Calculated properties

[r²SCAN] Se at the Σ5 (310)[001] symmetric tilt grain boundary in fcc Cu, one solute atom per 0.81 nm² (remark: not checked against measurements): free-surface segregation energy, ΔE_seg^FS, relative to substitutional solute in bulk Cu, for the lowest-energy site on either fracture surface (negative = segregation favored) = -2.88 eV